At the PBE level, Ag5CuSn2 [Pm] (-2% uniaxial strain along [010]) shows an average DOS within approximately ±0.4 eV of the Fermi level of 0.259 states/eV per atom.
At the PBE level, VCoSi [Pnma] shows an average DOS within approximately ±0.4 eV of the Fermi level of 0.802 states/eV per atom.
At the r2SCAN+rVV10 level, monoclinic MoReS<sub>2</sub>Te<sub>2</sub> [Pm, No. 6] (remark: doubtful: the average over energy may be far from the value at the Fermi level itself, and can even change the other way) shows an average DOS within approximately ±0.4 eV of the Fermi level of 0.195 states/eV per atom.
According to PBE, orthorhombic V<sub>2</sub>TaNbO<sub>8</sub> [Imm2, No. 44] (NSP calculation) has an average DOS within approximately ±0.4 eV of the Fermi level of 0.552 states/eV per atom.
At the PBE level, CoPd [P4/mmm] (no spin) shows an average DOS within approximately ±0.4 eV of the Fermi level of 2.438 states/eV per atom and an energy difference ΔE relative to the calculation started from ferromagnetic (FM) order of 435.0 meV per Co atom.
At the PBE level, monoclinic In<sub>3</sub>Cu<sub>5</sub>O<sub>4</sub> [C2/m, No. 12] (external pressure of 10 GPa) shows an average DOS within approximately ±0.4 eV of the Fermi level of 0.218 states/eV per atom.
At the r²SCAN level, Mn2PCl [Cm] (+1.2% biaxial strain in the (001) plane) shows an average DOS within approximately ±0.4 eV of the Fermi level of 0.403 states/eV per atom and a highest spin moment of any atom of 3.619 Bohr magnetons.
At the r²SCAN level, NbTiSe4 [Pmn21] (remark: doubtful) shows an average DOS within approximately ±0.4 eV of the Fermi level of 0.503 states/eV per atom.
At the r²SCAN level, tetragonal SnCO<sub>4</sub> [P4/nbm, No. 125] (remark: doubtful) shows an average DOS within approximately ±0.4 eV of the Fermi level of 0.034 states/eV per atom.
At the r²SCAN level, cubic Hf<sub>4</sub>Ni<sub>7</sub>Ge<sub>6</sub> [Im-3m, No. 229] (+3% (001) biaxial strain) shows an average DOS within approximately ±0.4 eV of the Fermi level of 0.697 states/eV per atom, a strain-induced change in total energy of 17.41 meV per atom and an avg. in-plane stress (+ = tension) of 6.507 GPa.
At the LDA level, trigonal Ti<sub>10</sub>CuSn<sub>6</sub> [P-31m, No. 162] ([1-100]–[11-20] shear strain: +1.5%) shows an average DOS within approximately ±0.4 eV of the Fermi level of 0.977 states/eV per atom.
According to WC, Zr2MoWSi8 [C222] has an average DOS within approximately ±0.4 eV of the Fermi level of 0.313 states/eV per atom.
According to r2SCAN+rVV10, orthorhombic Ta<sub>2</sub>NbN<sub>3</sub> [Ima2, No. 46] has an average DOS within approximately ±0.4 eV of the Fermi level of 0.098 states/eV per atom.
According to PBE, monoclinic HfTi<sub>3</sub>Si<sub>4</sub> [P2<sub>1</sub>/m, No. 11] ([100] axis strained uniaxially by -1.5%) has an average DOS within approximately ±0.4 eV of the Fermi level of 0.397 states/eV per atom, a strain-induced change in total energy of 3.005 meV per atom and a stress along the uniaxial loading direction (positive for tension) of -4.113 GPa.
At the r²SCAN level, α-pentatantalum trisilicide [I4/mcm, No. 140] (initially I4/mcm) shows an average DOS within approximately ±0.4 eV of the Fermi level of 0.340 states/eV per atom.
At the PBEsol level, orthorhombic W<sub>3</sub>Mo<sub>2</sub>Si<sub>10</sub> [Fmmm, No. 69] ([100]–[001] shear strain: +1.2%) shows an average DOS within approximately ±0.4 eV of the Fermi level of 0.124 states/eV per atom, a strain-induced change in total energy of 0.873 meV per atom and a shear stress σ<sub>s</sub> of 1.788 GPa.
According to LDA, trigonal ZrNb<sub>4</sub>VN<sub>6</sub> [P3m1, No. 156] (lattice parameters set to RuNb<sub>4</sub>VN<sub>6</sub> values) has an average DOS within approximately ±0.4 eV of the Fermi level of 0.527 states/eV per atom.
According to RPBE, Ta3VC4 [C2/m] (C2/m order) has an average DOS within approximately ±0.4 eV of the Fermi level of 0.398 states/eV per atom.
At the r²SCAN level, Cr4ZrMo3N8 [Cm] shows an average DOS within approximately ±0.4 eV of the Fermi level of 0.515 states/eV per atom.
According to PBE, HfZrMo4N6 [R3] (+0.8% biaxial strain in the (0001) plane) has an average DOS within approximately ±0.4 eV of the Fermi level of 0.438 states/eV per atom, a strain-induced change in total energy of 2.404 meV per atom and an avg. in-plane stress (+ = tension) of 4.567 GPa.
At the PBE level, orthorhombic TiNbGeSi<sub>3</sub> [C222, No. 21] shows an average DOS within approximately ±0.4 eV of the Fermi level of 0.292 states/eV per atom.
At the LDA level, trigonal W<sub>2</sub>Ta<sub>2</sub>SSe<sub>7</sub> [P3m1, No. 156] shows an average DOS within approximately ±0.4 eV of the Fermi level of 0.357 states/eV per atom.
At the PBEsol level, hexagonal TaNbCo<sub>4</sub> [P-6m2, No. 187] (NSP calculation) shows an average DOS within approximately ±0.4 eV of the Fermi level of 1.508 states/eV per atom.
According to r²SCAN, NbMoCSi [P3m1] (P3m1 order with 14% unlike pairs) has an average DOS within approximately ±0.4 eV of the Fermi level of 0.582 states/eV per atom.
At the GFN1-xTB (tight binding) level, W₃ReS₂Se₆ [Pm] (+0.5% biaxial strain in the (001) plane) shows an average DOS within approximately ±0.4 eV of the Fermi level of 0.226 states/eV per atom, a strain-induced change in total energy of 0.626 meV per atom and an avg. in-plane stress (+ = tension) of 0.855 GPa.
According to LAK, beta-BiPd (+1.5% [100] uniaxial strain, lateral dimensions fixed) has an average DOS within approximately ±0.4 eV of the Fermi level of 0.448 states/eV per atom.
At the PBE level, TiHf2TaO8 [Pmmm] (remark: doubtful) shows an average DOS within approximately ±0.4 eV of the Fermi level of 0.307 states/eV per atom.
According to GFN1-xTB (tight binding), SnSi5Ge5C [Pm] (+2% uniaxial strain along [100]) has an average DOS within approximately ±0.4 eV of the Fermi level of 0.153 states/eV per atom, a strain-induced change in total energy of 2.386 meV per atom and a stress along the uniaxial loading direction (positive for tension) of 1.776 GPa.
According to PBEsol, rhombohedral Zr<sub>2</sub>WSiO<sub>8</sub> [R3m, No. 160] ([0001] axis strained uniaxially by +1.5%) (remark: doubtful: the average over energy may be far from the value at the Fermi level itself, and can even change the other way) has an average DOS within approximately ±0.4 eV of the Fermi level of 0.344 states/eV per atom.
At the LDA level, monoclinic Ta<sub>2</sub>WC<sub>3</sub> [C2/m, No. 12] shows an average DOS within approximately ±0.4 eV of the Fermi level of 0.363 states/eV per atom.
At the GFN1-xTB (tight binding) level, Si2CGe [P3m1] (-1% biaxial strain in the (0001) plane) shows an average DOS within approximately ±0.4 eV of the Fermi level of 0.146 states/eV per atom.
At the r2SCAN+rVV10 level, tetragonal Nb<sub>2</sub>CN [P4/nmm, No. 129] (remark: doubtful) shows an average DOS within approximately ±0.4 eV of the Fermi level of 0.447 states/eV per atom.